Simulation summary

Calculations on S_C at the Si core of the 90° Shockley partial dislocation in SiC (#216) (Burgers vector 1/6⟨112⟩, line along ⟨110⟩, glide plane (111), core structure: glide set, with the double-period reconstruction, one defect per 12.3 Å of line) with dielectric-dependent r²SCAN hybrid on r²SCAN geometries (remark: the same calculation in r2SCAN missed its lab check in Si) yield an E$_{b}$ to the dislocation (q = +2, E$_{b}$ > 0 attractive) of 1.28 eV. Calculations on wurtzite-type GaN with zinc substituted on 25% and tungsten on 8.33% of the cation sites (zero pressure, single Ga$_{32}$Zn$_{12}$W$_{4}$N$_{48}$ SQS realization, uniform (no nucleation or domain walls) switching through the layered hexagonal structure) with r²SCAN+rVV10 (remark: not checked against measurements; an electronic state is unsure; a structure has almost no gap, so the k-mesh may be too coarse) yield a ferroelectric switching barrier of 339.4 meV per formula unit and an energy of the switched state relative to the initial state, with the dopant sites unchanged of 15.0 meV per formula unit. Calculations on W substituting for Si at the Σ5 (310)[001] symmetric tilt grain boundary in fluorite CoSi2 (1.12 solute atoms per nm²) with RPBE (remark: not checked against measurements; a lower structure may exist) yield a most-stable-site segregation energy, bulk CoSi$_{2}$ same-site reference, negative when bound of -0.50 eV. Calculations on P trapped at a vacancy in Ti (P63/mmc) with r2SCAN meta-GGA (remark: not checked against measurements) yield a common logarithm of the vacancy content per matrix atom that puts half of the P in P–vacancy complexes at 100 °C of -41.1, a common logarithm of the vacancy content per matrix atom that puts half of the P in P–vacancy complexes at 400 °C of -23.1 and a common logarithm of the vacancy content per matrix atom that puts half of the P in P–vacancy complexes at 800 °C of -14.8.